First-principles data

We ran rev-vdW-DF2 on an ordered monolayer of the phosphonic acid C11H25O3P (R-PO(OH)2 → RPO3H* + ½ H2, R = undecyl) on bare (111)-oriented platinum surface (5 molecules per nm², 1 per cell) (remark: this kind of calculation missed its lab check; such changes were mostly too negative; includes a rearrangement of the surface) and found that its work function difference (coated minus uncoated) is -2.28 eV.

We ran r2SCAN+rVV10 on the band of the rock of CH3 bonded to C (mixed with the N-C stretch of CH2 bonded to C and N; C-C stretch of CH3 bonded to C; the 2nd highest in wavenumber of 3 such; one mode per cell) at the reacting site before the step O-H* + O-Hf(NEtMe)3* → (O)2Hf(NEtMe)2* + HNEtMe (earlier: Hf(NEtMe)4 binds at O-H and loses NEtMe as HNEtMe) on a-SiO2 terminated by OH at an areal density of 4.1 nm⁻² (1.5 nm² cell) (remark: such values missed their lab check in r2SCAN+rVV10; one small patch, and a learned potential made the glass) and found that its ν̃_harm is 899 cm-1 and its ω_harm (D in place of H) is 733 cm-1.

When Ni on Ta's site at the 1/2⟨111⟩ screw dislocation in Ta [#229] (Burgers vector 1/2⟨111⟩, line along ⟨111⟩, one defect per 8.5 Å of line) is calculated with PBEsol, the shortest bond length of Ni at the dislocation core is 2.61 Å, the Löwdin atomic charge of Ni at the dislocation core is 0.49 e, the core-centre distance of the minimum-energy site is 3.1 Å and the ΔV/V (Voronoi) of its most favorable site in the clean core is 0.6 %.

When the pre-reactive complex of the gas-phase protonolysis reaction MoO2F2 + (CH3)3CNH2 -> MoO2((CH3)3CNH)F + HF (singlet) is calculated with r2SCAN-D4//ωB97X-D3(BJ) (remark: not checked against measurements), the enthalpy change from the free reactants at 298 K is -100.7 kJ/mol.

We ran r2SCAN with semicore states on a Zn atom (bonded to 4 O at 1.93 to 2.01 Å) in amorphous phase of In-Ga-Zn-O with 5:1:6 cation stoichiometry (defect-free, quenched sample 7) (remark: such values missed their lab check; a learned potential made the glass) and found that its zinc-67 quadrupolar coupling C_Q is -11.5 MHz.

When Ca on Al's site next to Hf on Al's site in wurtzite AlN [P63mc] (charge -1, spin 1/2, about C1 symmetry, nucleus: Hf with 5 N at 2.01 to 2.89 Å, part of the defect and with the most spin) is calculated with HSE06, the local spin population from Voronoi analysis is 0.311 electrons, the s-orbital spin population in the atom's PAW sphere is 0.004 electrons, the p-orbital spin population in the atom's PAW sphere is 0.012 electrons and the d-orbital spin population in the atom's PAW sphere is 0.174 electrons.

We ran HSE06 on the complex formed by gallium-site lithium and hydrogen in an interstitial position in GaN (charge 0, spin 1/2, about Cs symmetry, nucleus: Ga with 4 N at 1.92 to 1.94 Å, 1.94 Å from the atom with the most spin, mean of 2 alike) (remark: the isotropic part lacks core polarization) and found that its gallium-69 hyperfine parameter along the principal axis of weakest coupling is -101 MHz, its gallium-69 hyperfine parameter along the principal axis of second-strongest coupling is -104 MHz and its ⁶⁹Ga A-tensor eigenvalue of largest magnitude is -105 MHz.

We ran ωB97M-V//r2SCAN+rVV10 on the reaction Mn* + Cl* + HCOOH(g) → Mn(HCOO)* + HCl(g) at a top Mn atom (originally bonded to 5 Cl) on (10-14) facet of MnCl2 (1.58 nm² cell) (remark: not checked against measurements) and found that its reaction energy of the ligand's uptake is 0.14 eV.

We ran binary-encounter-Bethe (BEB) theory on G0W0 levels//ωB97X-D3(BJ) on gaseous C2H5Cl (name: chloroethane) (remark: not checked against measurements) and found that its Maxwell-averaged electron ionisation rate coefficient ⟨σv⟩ at Te = 2 eV is 1.5e-16 m³/s, its Maxwell-averaged electron ionisation rate coefficient ⟨σv⟩ at Te = 3 eV is 1.5e-15 m³/s, its Maxwell-averaged electron ionisation rate coefficient ⟨σv⟩ at Te = 5 eV is 1.1e-14 m³/s and its Maxwell-averaged electron ionisation rate coefficient ⟨σv⟩ at Te = 10 eV is 6.3e-14 m³/s.

We ran HSE06 on the complex formed by oxygen-site fluorine and hafnium-site yttrium in ferroelectric orthorhombic HfO2 (in its lowest form at each charge) (remark: the supercell may bias an open shell's anisotropy; not checked against measurements) and found that its hydrostatic strain-induced shift in formation energy for charge state q = +1 at ΔV/V = -1.5%, with EF at the valence band maximum is 152 meV, its hydrostatic strain-induced shift in formation energy for charge state q = +1 at ΔV/V = +1.5%, with EF at the valence band maximum is -153 meV, its strain-induced shift in formation energy under -2% in-plane biaxial strain on (001), q = +1, EF = E_VBM is 247 meV, its strain-induced shift in formation energy under +2% in-plane biaxial strain on (001), q = +1, EF = E_VBM is -229 meV, its change in defect formation energy at -1% strain under uniaxial stress along [100], charge state +1, Fermi level at the VBM is 18 meV and its change in defect formation energy at +1% strain under uniaxial stress along [100], charge state +1, Fermi level at the VBM is -25 meV.

We ran BEEF-vdW on rev-vdW-DF2 geometries on an ordered monolayer of the phosphonic acid C12H11O3P (R-PO(OH)2 → RPO3H* + ½ H2, R = biphenyl-4-yl) on bare (111)-oriented iridium surface (4.49 molecules per nm², 2 per cell) (remark: not checked against measurements) and found that its work function of the bare surface is 5.72 eV.

When the complex formed by silicon-site germanium and silicon-site phosphorus in beta-Si3N4 (net spin 1 μB at charge 0 and 0 μB at charge -1, in a metastable form at charge -1) is calculated with HISS + one-dimensional multiphonon theory with HSE06 coupling (remark: one charge is never the lowest (negative U); near or past the s-wave limit, so it only shows fast capture; such values missed their lab check badly, and real capture can be far faster), the electron-capture cross section of the 0 charge state at 300 K, direct multiphonon process is 7.6e-14 cm².

When the aqueous cleavage of the Si-N bond of Si(SiH3)3-NHSiH3 (a cluster model of silicon-rich nitride) by water (3 further explicit waters, in pure water, an alternative to the lowest path found, direct path with no adduct) is calculated with PBE0-D3(BJ)/SMD//B3LYP-D4 (remark: this method missed its lab check; ωB97M-V's Si-N barriers are far below those from measured etch rates), the Gibbs free energy barrier at 25 °C (largest rise from the reactants or any preceding minimum) is 93.6 kJ/mol.

When an additional C atom in a-Al60Ti40 (in one cell, at the highest saddle of the easiest endless path, with nearby atoms Al 1.99, Ti 2.01, Ti 2.02, Al 2.03 Å away) is calculated with r2SCAN (remark: a learned potential made the glass; no mode is imaginary here, as the unstable one also moves the host), the lowest of the three C vibrational frequencies with host atoms fixed is 142 cm-1, the intermediate of the three vibrational eigenfrequencies of the C atom in a static host is 557 cm-1 and the highest of the three normal-mode frequencies of carbon in a rigid host is 642 cm-1.

When an O atom (bonded to 2 Ga and 1 Zn; 3.31 Å from the defect) at an O vacancy holding two H (charge 0; as two H on metals; the missing O was bonded to 2 Ga and 2 Zn; nearest metals Ga at 2.2 Å, Ga at 2.4 Å, Zn at 2.5 Å, Zn at 2.6 Å and Ga at 3.6 Å) in amorphous Ga-Zn oxide (Ga:Zn = 2:1) is calculated with r2SCAN (remark: such values missed their lab check; a learned potential made the glass), the electric quadrupole coupling constant C_Q of the O-17 nucleus is 4.96 MHz and the asymmetry ηQ of the quadrupole coupling tensor is 0.20.

We ran r2SCAN+rVV10//rev-vdW-DF2 on the reaction Pt(CH3)2(CO)2* → Pt(CH3)2(CO)* + CO* on Si-terminated PtSi(011) (axes b < a < c) precovered with 5.7 Cl per nm² (1.58 nm² cell) (remark: the same calculation in rev-vdW-DF2 missed its lab check on clean surfaces' barriers; the surface itself rearranges) and found that its ETS − EIS, with the adsorbed reactant as initial state is 1.28 eV.

When the recoil ejection of GaF2 from the surface of reconstructed amorphous InGaZnO4 with OH, plus 6.9 HF per nm² (kick along the outward normal to the group GaF2 as a whole, which has 2 Ga-O bonds to the surface and whose Ga lies 1.08 Å below the highest atom, 1.16 nm² cell at 0 K) is calculated with PBEsol on r2SCAN geometries (remark: not checked against measurements; a learned potential made the glass), the E_removal (neutral GaF2 to infinite separation, unrelaxed) is 6.82 eV.

When the complex formed by a substitutional aluminum atom and oxygen in an interstitial position in Si (net spin 1 μB at charge 0 and 0 μB at charge -1) is calculated with HSE06 (remark: one charge is never the lowest (negative U); such values missed their lab check), the effective vibrational energy ħΩ of the charge 0 state along the 0/-1 configuration coordinate is 22 meV, the energy released on relaxing charge state -1 from the equilibrium geometry of charge state 0 to its own is 0.26 eV, the dimensionless Huang–Rhys coupling constant S for the defect relaxing in charge state -1 from its charge 0 geometry is 9.0, the effective vibrational energy ħΩ of the charge -1 state along the 0/-1 configuration coordinate is 29 meV and the free-to-bound emission linewidth at 0 K (electron capture in charge state 0) is 0.20 eV.

We ran r2SCAN+rVV10//rev-vdW-DF2 on the reaction SiH3Cl* → SiH3* + Cl* on Ni/Si-terminated NiSi(111) precovered with 1.9 (EtCp) per nm² (1.54 nm² cell) (remark: the same calculation in rev-vdW-DF2 missed its lab check on clean surfaces' barriers; an adsorbed state may be short-lived) and found that its ETS − EIS, with the adsorbed reactant as initial state is 0.22 eV.

We ran r2SCAN with half a core hole on an O atom (neighbours Ga at 1.84 Å (which has 4 O), In at 2.08 Å (6 O), In at 2.17 Å (6 O)) in amorphous phase of In-Ga-Zn-O with 2:1:3 cation stoichiometry (defect-free, quenched sample 6, 1 eV broadening, energy scale calibrated to ZnO's measured peak) (remark: not checked against measurements; a learned potential made the glass) and found that its X-ray absorption cross-section σ at O K-edge peak 1 of 2 is 1.25 Mb and its cross section at the 2nd of 2 maxima in the O K-edge NEXAFS is 1.02 Mb.

When an Bi atom occupying an Ni site in amorphous Ni55W45 (mean over sites) is calculated with r2SCAN (remark: a learned potential made the glass), the q_Bader(Bi) is -0.05 e, the Bader region volume of the Bi atom is 18.2 Å³, the atomic magnetic moment of Bi is 0 μ_B and the first-neighbour distance of the Bi atom is 2.48 Å.

When fluorine-site oxygen in rutile MgF2 is calculated with r2SCAN (remark: the spin is unsure), the number of singly occupied orbitals in the +3 charge state is 0.0.

When the gas-phase oxidative addition Cu(acac) + CH4 → CuH(acac)(CH3) (acac: acetylacetonate) is calculated with PBE0-D3(BJ)//ωB97X-D3(BJ) (remark: the same calculation in ωB97M-V missed its lab check on transition metals' reaction enthalpies; a species has a lower, rearranged form; a species is a high-lying triplet, not what would really form), the molar reaction enthalpy ΔrH at T = 298 K is 243.2 kJ/mol.

When the aqueous half-reaction [Fe(C10H12N2O8)(H2O)]⁻ + e⁻ ⇌ [Fe(C10H12N2O8)]²⁻ + H2O (ligand, in any protonation state: ethylenediaminetetraacetate) is calculated with ωB97M-V/SMD//B3LYP-D4 with 12 explicit outer waters (remark: the method's mean absolute error on like measurements is 0.19 V), the standard half-cell reduction potential versus SHE is 0.19 V.